[WC] L21 LaCu2In, -4.5% uniaxial strain along [111]: wavenumber of the lowest-lying optical phonon at the Brillouin zone centre (negative if imaginary) = 84.07 cm-1
[DFT-PBEsol] TlI, sheet, +2% biaxial strain in its plane: wavenumber of the lowest-lying optical phonon at the Brillouin zone centre (negative if imaginary) = 19.34 cm-1
[SevenNet-l3i5 (machine-learned potential)] rhombohedral SrHfP2 (R-3m, No. 166), at 0.5 GPa: wavenumber of the lowest-lying optical phonon at the Brillouin zone centre (negative if imaginary) = 80.36 cm-1
[SevenNet-l3i5 (machine-learned potential)] LaBiAl2O6 (R32): wavenumber of the lowest-lying optical phonon at the Brillouin zone centre (negative if imaginary) = -89.09 cm-1
[MACE-MPA-0+D3(BJ) (machine-learned potential)] monoclinic TiSn3S5Se3 (Pm, No. 6): wavenumber of the lowest-lying optical phonon at the Brillouin zone centre (negative if imaginary) = -60.94 cm-1
[r2SCAN+rVV10] Se (P3121), +3% biaxial strain in the (0001) plane: wavenumber of the lowest-lying optical phonon at the Brillouin zone centre (negative if imaginary) = 100.0 cm-1
[DFT-PBE] GaPb2BiO6 (Fm-3m): wavenumber of the lowest-lying optical phonon at the Brillouin zone centre (negative if imaginary) = -176.9 cm-1
[PBE+D3(BJ)] tetragonal LuScO2Br2 (P4mm, No. 99), -2.4% biaxial strain in the (001) plane: wavenumber of the lowest-lying optical phonon at the Brillouin zone centre (negative if imaginary) = 52.02 cm-1, mean high-frequency relative permittivity = 4.550, directionally averaged long-wavelength refractive index = 2.133, optical birefringence (extraordinary minus ordinary) = -0.212
[DFT-PBEsol] AuScSe2 (P3m1), +2.4% biaxial strain in the (11-20) plane, other dimensions held: wavenumber of the lowest-lying optical phonon at the Brillouin zone centre (negative if imaginary) = 58.54 cm-1
[PET-MAD-S 1.6 (machine-learned potential)] Sc2SeTe2, sheet: wavenumber of the lowest-lying optical phonon at the Brillouin zone centre (negative if imaginary) = 51.68 cm-1
[MACE-MPA-0 (machine-learned potential)] tetragonal Na3NbO8 (I-42m, No. 121): wavenumber of the lowest-lying optical phonon at the Brillouin zone centre (negative if imaginary) = -33.13 cm-1
[PBE+D3(BJ)] hexagonal TaNbW2S4Se4 (P-6m2, No. 187): wavenumber of the lowest-lying optical phonon at the Brillouin zone centre (negative if imaginary) = 15.37 cm-1
[PET-OMat-S (machine-learned potential)] tetragonal Fe2CoPd2 (I4mm, No. 107): wavenumber of the lowest-lying optical phonon at the Brillouin zone centre (negative if imaginary) = 101.8 cm-1
[SevenNet-l3i5 (machine-learned potential)] trigonal Al2NP (P3m1, No. 156), +1% biaxial strain in the (0001) plane, other dimensions held: wavenumber of the lowest-lying optical phonon at the Brillouin zone centre (negative if imaginary) = 143.6 cm-1
[DFT-PBE] rhombohedral AlAg (R-3m, No. 166), on the lattice of AlCu: wavenumber of the lowest-lying optical phonon at the Brillouin zone centre (negative if imaginary) = 184.9 cm-1
[PET-OMAD-S (machine-learned potential)] rhombohedral ordered Sn0.5Ge0.25Si0.25 (R3m, No. 160), at 0.5 GPa: wavenumber of the lowest-lying optical phonon at the Brillouin zone centre (negative if imaginary) = 39.42 cm-1